First-principles data

r²SCAN run on rhenium aluminum boride (ReAlB4) (P6/mmm, No. 191) finished: formation enthalpy = 0.08 eV/atom